| Formula | Symmetry | System | Method | Result | expt. |
|---|---|---|---|---|---|
| MgSe | P42/mnm | - | DFT-HSE06 | calculated least direct gap 3.61 eV | MgSe (zinc blende, F-43m): band gap = 4.05 eV (300 K) |
| Au4Ti5N4 | R-3m | plane: (0 0 1), along: 1 0 0 | DFT-r2SCAN | ideal shear strength of the (001) planes along a 2.1 GPa; shear strain at the peak stress 5 % | - |